Within PET-OMat-S (machine-learned potential), FeCoMn2 (F-43m) is found to have a cell volume per atom of 11.3 A^3/atom. Within optB88-vdW, Zn2SnSiO6 (R3) (+2.25% shear strain between [0001] and [1-100]) is found to have a computed band gap of 1.71 eV.